Computed values

1. zinc impurity at the CSL Σ5 (210)[001] symmetric tilt boundary in fcc rhodium, one Rh atom replaced by solute per 0.81 nm² of GB, 1.1 Å from the boundary plane: DFT-r2SCAN (remark: this method missed its lab check) solute binding energy relative to a substitutional site in bulk Rh, negative if bound -0.24 eV